Computed values

Q: What does r²SCAN give for V3Ag in Pm-3n, No. 223?
A: The density of states within about 0.2 eV of the Fermi energy is 1.005 states/eV per atom, the DOS spin polarization near EF is 26.35 % and the maximum local spin moment is 0.568 μB.

Q: What does WC give for Ti2In in Cmcm, No. 63?
A: The density of states within about 0.2 eV of the Fermi energy is 1.060 states/eV per atom.

Task: estimate the HSE12s result for TaNi2Si2 in I4/mmm.
Answer: density of states within about 0.2 eV of the Fermi energy 0.240 states/eV per atom

Task: estimate the r²SCAN result for PbSi3 in C2/m, No. 12 (in the GeSi3 lattice).
Answer: density of states within about 0.2 eV of the Fermi energy 0.121 states/eV per atom

Task: estimate the HSE06 result for TiIr in Cmmm, No. 65.
Answer: density of states within about 0.2 eV of the Fermi energy 0.325 states/eV per atom and average Fermi velocity 3.930 10⁵ m/s

Task: estimate the HSE06 result for Mg2NiAg in Fm-3m.
Answer: density of states within about 0.2 eV of the Fermi energy 0.339 states/eV per atom and average Fermi velocity 10.29 10⁵ m/s

Task: estimate the LDA result for MgSc2N in P63/mmc.
Answer: density of states within about 0.2 eV of the Fermi energy 1.006 states/eV per atom

Task: estimate the WC result for Ti5Ru in Cmmm, No. 65.
Answer: density of states within about 0.2 eV of the Fermi energy 1.276 states/eV per atom